Crystal & Space group & System & Method & Remark & Result \\
\hline
Sc3Ru3Ge2Si & P-62m & - & HISS & - & density of states within about 0.4 eV of the Fermi level 0.119 states/eV per atom \\
Ruddlesden-Popper Ba2SnO4 & I4/mmm & - & LDA & - & mean electron mass 0.38 m_e \\
LaZn4 & Cmcm & (100) surface, 6.2 Å film & r2SCAN+SOC & doubtful: it includes the strain energy of another functional's geometry & surface energy 1.1 J/m2 \\
VPt3 & P21/m & - & r²SCAN & - & density of states within about 0.4 eV of the Fermi level 0.828 states/eV per atom \\
Sc6C2Bi3 & I4/mmm & (101) surface, 8.7 Å film & PBEsol & - & density of states within about 0.2 eV of the Fermi level 0.606 states/eV per atom \\
Hf6Ir5Rh & P-1 & - & r²SCAN & - & lattice constant a 4.366 Å; lattice constant b 6.482 Å; lattice constant c 8.027 Å \\
Ge4Zn2O4BrCl3 & P1 & - & HSE06 & - & calculated band gap 3.4 eV \\
Cu2ZnCl4 (1 0 1) & I-42m & 4.7 Å film & PBEsol & - & ionization energy 5.7 eV \\
ScBiO3 & R-3 & point defect V_Sc⁰, 30-atom cell, from the pure elements & HSE06 & doubtful: it includes the strain energy of another functional's geometry & defect formation energy 10.4 eV \\
SrVSbO6 & Cm & - & MS2 & doubtful & hole mass (harmonic mean over directions) 2.555 m_e \\
Ti5VC3 & Cmmm & point defect Va_V⁰, 36-atom cell, from the pure elements & PET-OMat-S (machine-learned potential) & - & defect formation energy 4.3 eV \\
Ta4CoSi & I422 & point defect Ta_Si⁰, 24-atom cell, from the pure elements & optB86b-vdW & doubtful: it includes the strain energy of another functional's geometry & defect formation energy 3.9 eV \\
CaAu2Al & Pnma & - & r2SCAN+SOC & doubtful: it includes the strain energy of another functional's geometry & energy of formation -0.8 eV/atom \\
hcp silver & - & point defect In_Ag, 1 in 36 & PBEsol & doubtful & density of states within about 0.4 eV of the Fermi level 0.254 states/eV per atom \\
Co3Cu4 & R3m & - & MACE-MPA-0 (machine-learned potential) & - & bulk modulus 153 GPa \\
GeC & P42/mnm & - & PBEsol & doubtful & mean electron mass 0.37 m_e \\
LiCrGe2O6 & C2/c & - & PBEsol+U & - & net moment 0.3 μB/atom \\
PtNi3Si5 & P3m1 & point defect V_Ni⁰ (next to 1 Pt and 7 Si), 36-atom cell, from the pure elements & r²SCAN & - & defect formation energy 2.1 eV \\
Co3CuAl4 & P2/m & (110) surface, 6.9 Å film & HSE06 & doubtful: it includes the strain energy of another functional's geometry & surface energy 2.0 J/m2 \\
PdPtAuZn & I4/mmm & - & SG4 & doubtful: it includes the strain energy of another functional's geometry & energy of mixing from Pd2AuZn and Pt2AuZn in the P4/mmm structure -3.355 meV/atom \\
Sr2MgZn & R3m & (11-20) surface, 4.7 Å film & PBEsol & - & work function 2.8 eV \\
Au2CuIn & I-4m2 & point defect Hg_In, 1 in 9 & PBEsol & - & density of states within about 0.4 eV of the Fermi level 0.296 states/eV per atom \\
Pt6Ir4AlCo & Amm2 & - & HSE06 & not the ground state & density of states within about 0.4 eV of the Fermi level 0.492 states/eV per atom; spin polarisation near the Fermi level 1.26 %; largest spin moment on one atom 2.457 μB \\
La2PtSe & R-3m & point defect S_Se, 1 in 7 & r2SCAN+SOC & - & density of states within about 0.4 eV of the Fermi level 0.658 states/eV per atom \\